Computed values

## SiCl3F adsorbed on Si-terminated ZrSi2(021) (axes c < a < b)
rev-vdW-DF2 results
F–Si bond distance in the adsorbate: 1.59 angstrom
Si–Cl bond distance in the adsorbate: 2.03 angstrom